Calculated properties

RPBE ΔSCF on r2SCAN+rVV10 geometries predicts that a surface Cu atom (bonded to 9 Cu, and to Cu of the adsorbate; level with the adsorbate-free surface's top heavy atom; one of 3 alike) beside the adsorbed product of the step Cu(acac)2 → Cu(acac)* + acac* on bare (111)-oriented copper surface (at a coverage of 1.14/nm²) (remark: its lab check passed, but had no case like this; the product may have lower forms) has a core-level Cu 2p3/2 binding energy (from the Fermi level, calibrated to one measured line) of 932.63 eV and a core-level Cu 2p3/2 binding-energy shift (relative to the substrate's own line) of -0.18 eV.